Calculated properties

Crystal & System & Theory & Shortest N(adsorbate)-Rh(surface) bond length [Å] \\
\hline
HNMe2 adsorbed on bare Rh(111) & coverage 1.01 per nm², intact & rev-vdW-DF2 & 2.17 \\